{"formula": "NbSi2", "sg": "P6222", "case": "C migration by the interstitial mechanism, at the highest saddle for diffusion within the (001) plane, C next to 2 Si and 1 Nb", "xc": "DFT (r2SCAN)", "lower C vibrational frequency ħω normal to the jump path in a rigid host lattice [meV]": 50, "vibrational quantum of C for the higher of two modes orthogonal to the reaction coordinate (rigid host) [meV]": 100}